{"formula": "CsRh2As2", "sg": "No. 139", "case": "r2SCAN structure", "xc": "DFT (PBEsol)", "ρ₀λ product along a (constant mean free path approximation) [×10⁻¹⁶ Ω m²]": 19.3, "c-axis ρ₀λ figure of merit in the constant-mean-free-path approximation [×10⁻¹⁶ Ω m²]": 112, "product of bulk resistivity and electron mean free path ρ_0λ (constant λ, conductivity averaged over directions) [×10⁻¹⁶ Ω m²]": 26.7}
{"formula": "delta-Pd2Al3", "sg": "No. 164", "xc": "RPBE", "remark": "not checked against measurements", "ρ₀λ product along a (constant mean free path approximation) [×10⁻¹⁶ Ω m²]": 12.8, "c-axis ρ₀λ figure of merit in the constant-mean-free-path approximation [×10⁻¹⁶ Ω m²]": 18.7, "direction-averaged ρ₀λ product (constant mean free path approximation) [×10⁻¹⁶ Ω m²]": 14.3}
{"formula": "CrB-type scandium monosilicide", "case": "r2SCAN structure, axes c < a < b", "xc": "LAK", "ρ₀λ product along a (constant mean free path approximation) [×10⁻¹⁶ Ω m²]": 39.5, "ρ₀λ product along b (constant mean free path approximation) [×10⁻¹⁶ Ω m²]": 29.4, "c-axis ρ₀λ figure of merit in the constant-mean-free-path approximation [×10⁻¹⁶ Ω m²]": 7.03, "product of bulk resistivity and electron mean free path ρ_0λ (constant λ, conductivity averaged over directions) [×10⁻¹⁶ Ω m²]": 14.9}
{"formula": "palladium(II) selenide", "sg": "No. 84", "case": "r2SCAN structure", "xc": "LAK", "remark": "its Fermi surface is small, so slight doping could change this greatly; it has a gap, or nearly one, in some functional, so may be no metal", "ρ₀λ product along a (constant mean free path approximation) [×10⁻¹⁶ Ω m²]": 1200, "c-axis ρ₀λ figure of merit in the constant-mean-free-path approximation [×10⁻¹⁶ Ω m²]": 994, "product of bulk resistivity and electron mean free path ρ_0λ (constant λ, conductivity averaged over directions) [×10⁻¹⁶ Ω m²]": 1120}
{"formula": "LiNi2Sn", "sg": "No. 225", "case": "r2SCAN structure", "xc": "LAK", "remark": "the lattice has imaginary phonons at 295 K in one or more functionals", "resistivity–mean free path product, constant-λ approximation [×10⁻¹⁶ Ω m²]": 7.39}
{"formula": "LuPd2Si2", "sg": "No. 139", "case": "r2SCAN structure", "xc": "DFT (PBEsol)", "ρ₀λ product along a (constant mean free path approximation) [×10⁻¹⁶ Ω m²]": 14.2, "c-axis ρ₀λ figure of merit in the constant-mean-free-path approximation [×10⁻¹⁶ Ω m²]": 7.46, "product of bulk resistivity and electron mean free path ρ_0λ (constant λ, conductivity averaged over directions) [×10⁻¹⁶ Ω m²]": 10.9}
{"formula": "Rb4Au7Sn2", "sg": "No. 166", "case": "r2SCAN structure", "xc": "DFT (PBEsol)", "ρ₀λ product along a (constant mean free path approximation) [×10⁻¹⁶ Ω m²]": 53.3, "c-axis ρ₀λ figure of merit in the constant-mean-free-path approximation [×10⁻¹⁶ Ω m²]": 34.1, "product of bulk resistivity and electron mean free path ρ_0λ (constant λ, conductivity averaged over directions) [×10⁻¹⁶ Ω m²]": 44.9}
{"formula": "LiSr2Ge3", "sg": "No. 70", "case": "r2SCAN structure, axes a < b < c", "xc": "r2SCAN + SOC", "remark": "its Fermi surface is small, so slight doping could change this greatly", "ρ₀λ product along a (constant mean free path approximation) [×10⁻¹⁶ Ω m²]": 212, "ρ₀λ product along b (constant mean free path approximation) [×10⁻¹⁶ Ω m²]": 113, "c-axis ρ₀λ figure of merit in the constant-mean-free-path approximation [×10⁻¹⁶ Ω m²]": 257, "product of bulk resistivity and electron mean free path ρ_0λ (constant λ, conductivity averaged over directions) [×10⁻¹⁶ Ω m²]": 172}
{"formula": "Pt5SnP", "sg": "P4/mmm", "case": "r2SCAN structure", "xc": "r2SCAN + SOC", "remark": "the lattice has imaginary phonons at 295 K in one or more functionals", "ρ₀λ product along a (constant mean free path approximation) [×10⁻¹⁶ Ω m²]": 20.2, "c-axis ρ₀λ figure of merit in the constant-mean-free-path approximation [×10⁻¹⁶ Ω m²]": 13.6, "product of bulk resistivity and electron mean free path ρ_0λ (constant λ, conductivity averaged over directions) [×10⁻¹⁶ Ω m²]": 17.4}
{"formula": "CrB-type strontium monogermanide", "case": "r2SCAN structure, axes c < a < b", "xc": "LAK", "ρ₀λ product along a (constant mean free path approximation) [×10⁻¹⁶ Ω m²]": 49.9, "ρ₀λ product along b (constant mean free path approximation) [×10⁻¹⁶ Ω m²]": 111, "c-axis ρ₀λ figure of merit in the constant-mean-free-path approximation [×10⁻¹⁶ Ω m²]": 30.4, "product of bulk resistivity and electron mean free path ρ_0λ (constant λ, conductivity averaged over directions) [×10⁻¹⁶ Ω m²]": 48.4}
{"formula": "LuAuAl", "sg": "No. 189", "case": "r2SCAN structure", "xc": "r2SCAN + SOC", "ρ₀λ product along a (constant mean free path approximation) [×10⁻¹⁶ Ω m²]": 26.8, "c-axis ρ₀λ figure of merit in the constant-mean-free-path approximation [×10⁻¹⁶ Ω m²]": 11.3, "product of bulk resistivity and electron mean free path ρ_0λ (constant λ, conductivity averaged over directions) [×10⁻¹⁶ Ω m²]": 18.4}
{"formula": "rock-salt zirconium monocarbide", "case": "r2SCAN structure", "xc": "r2SCAN + SOC", "resistivity–mean free path product, constant-λ approximation [×10⁻¹⁶ Ω m²]": 33.6}
{"formula": "zirconium ruthenium phosphide", "sg": "No. 62", "case": "r2SCAN structure, axes b < a < c", "xc": "HSE06 hybrid DFT", "ρ₀λ product along a (constant mean free path approximation) [×10⁻¹⁶ Ω m²]": 21.3, "ρ₀λ product along b (constant mean free path approximation) [×10⁻¹⁶ Ω m²]": 19.5, "c-axis ρ₀λ figure of merit in the constant-mean-free-path approximation [×10⁻¹⁶ Ω m²]": 14.4, "product of bulk resistivity and electron mean free path ρ_0λ (constant λ, conductivity averaged over directions) [×10⁻¹⁶ Ω m²]": 17.9}
{"formula": "K", "sg": "Im-3m", "case": "r2SCAN structure", "xc": "HSE06 hybrid DFT", "resistivity–mean free path product, constant-λ approximation [×10⁻¹⁶ Ω m²]": 22.9}
{"formula": "HfNiGa", "sg": "No. 189", "case": "r2SCAN structure", "xc": "r2SCAN meta-GGA", "ρ₀λ product along a (constant mean free path approximation) [×10⁻¹⁶ Ω m²]": 352, "c-axis ρ₀λ figure of merit in the constant-mean-free-path approximation [×10⁻¹⁶ Ω m²]": 8.85, "product of bulk resistivity and electron mean free path ρ_0λ (constant λ, conductivity averaged over directions) [×10⁻¹⁶ Ω m²]": 25.3}
{"formula": "δ-Ni2Al3", "sg": "No. 164", "xc": "HSE06 hybrid DFT", "remark": "not checked against measurements", "ρ₀λ product along a (constant mean free path approximation) [×10⁻¹⁶ Ω m²]": 11.8, "c-axis ρ₀λ figure of merit in the constant-mean-free-path approximation [×10⁻¹⁶ Ω m²]": 18.9, "direction-averaged ρ₀λ product (constant mean free path approximation) [×10⁻¹⁶ Ω m²]": 13.5}
{"formula": "Nb3B3C", "sg": "No. 63", "case": "r2SCAN structure, axes c < a < b", "xc": "LAK", "ρ₀λ product along a (constant mean free path approximation) [×10⁻¹⁶ Ω m²]": 12.5, "ρ₀λ product along b (constant mean free path approximation) [×10⁻¹⁶ Ω m²]": 39.5, "c-axis ρ₀λ figure of merit in the constant-mean-free-path approximation [×10⁻¹⁶ Ω m²]": 13.6, "product of bulk resistivity and electron mean free path ρ_0λ (constant λ, conductivity averaged over directions) [×10⁻¹⁶ Ω m²]": 16.8}
{"formula": "Mg2TiIr5B2", "sg": "P4/mbm", "case": "r2SCAN structure", "xc": "r2SCAN + SOC", "ρ₀λ product along a (constant mean free path approximation) [×10⁻¹⁶ Ω m²]": 42.0, "c-axis ρ₀λ figure of merit in the constant-mean-free-path approximation [×10⁻¹⁶ Ω m²]": 15.2, "product of bulk resistivity and electron mean free path ρ_0λ (constant λ, conductivity averaged over directions) [×10⁻¹⁶ Ω m²]": 26.4}
{"formula": "KAu4Sn6", "sg": "No. 70", "case": "r2SCAN structure, axes a < b < c", "xc": "LAK", "ρ₀λ product along a (constant mean free path approximation) [×10⁻¹⁶ Ω m²]": 22.2, "ρ₀λ product along b (constant mean free path approximation) [×10⁻¹⁶ Ω m²]": 19.5, "c-axis ρ₀λ figure of merit in the constant-mean-free-path approximation [×10⁻¹⁶ Ω m²]": 59.6, "product of bulk resistivity and electron mean free path ρ_0λ (constant λ, conductivity averaged over directions) [×10⁻¹⁶ Ω m²]": 26.5}
{"formula": "Ni2TaAl", "sg": "Fm-3m", "xc": "r2SCAN meta-GGA", "remark": "not checked against measurements; the lattice has imaginary phonons at 295 K in one or more functionals", "resistivity–mean free path product, constant-λ approximation [×10⁻¹⁶ Ω m²]": 12.0}
{"formula": "Lu5Au2Te2", "sg": "Cmce", "case": "r2SCAN structure, axes b < c < a", "xc": "r2SCAN + SOC", "remark": "without dispersion, so weakly bound layers or chains may lie too far apart", "ρ₀λ product along a (constant mean free path approximation) [×10⁻¹⁶ Ω m²]": 83.0, "ρ₀λ product along b (constant mean free path approximation) [×10⁻¹⁶ Ω m²]": 47.4, "c-axis ρ₀λ figure of merit in the constant-mean-free-path approximation [×10⁻¹⁶ Ω m²]": 34.1, "product of bulk resistivity and electron mean free path ρ_0λ (constant λ, conductivity averaged over directions) [×10⁻¹⁶ Ω m²]": 48.1}
{"formula": "Pt5CdAs", "sg": "No. 123", "case": "r2SCAN structure", "xc": "LAK", "ρ₀λ product along a (constant mean free path approximation) [×10⁻¹⁶ Ω m²]": 15.5, "c-axis ρ₀λ figure of merit in the constant-mean-free-path approximation [×10⁻¹⁶ Ω m²]": 16.5, "product of bulk resistivity and electron mean free path ρ_0λ (constant λ, conductivity averaged over directions) [×10⁻¹⁶ Ω m²]": 15.8}
{"formula": "TiP-type zirconium monoarsenide", "case": "r2SCAN structure", "xc": "LAK", "ρ₀λ product along a (constant mean free path approximation) [×10⁻¹⁶ Ω m²]": 23.4, "c-axis ρ₀λ figure of merit in the constant-mean-free-path approximation [×10⁻¹⁶ Ω m²]": 39.7, "product of bulk resistivity and electron mean free path ρ_0λ (constant λ, conductivity averaged over directions) [×10⁻¹⁶ Ω m²]": 27.1}
{"formula": "BaPd5", "sg": "No. 191", "case": "r2SCAN structure", "xc": "LAK", "ρ₀λ product along a (constant mean free path approximation) [×10⁻¹⁶ Ω m²]": 14.9, "c-axis ρ₀λ figure of merit in the constant-mean-free-path approximation [×10⁻¹⁶ Ω m²]": 8.34, "product of bulk resistivity and electron mean free path ρ_0λ (constant λ, conductivity averaged over directions) [×10⁻¹⁶ Ω m²]": 11.8}